DFT results

When Sr3Cu2Ga7 in R-3m, no. 166 is calculated with r2SCAN meta-GGA, the ΔEf is -0.4 eV atom⁻¹.